[r²SCAN] double perovskite Ca2ScNbO6, evaluated at temperature T = 300 K: heat-carrier mean free path (median) = 26 nm, median velocity of the phonons responsible for heat conduction = 3.8 km/s, median τph (heat carriers) = 5.8 ps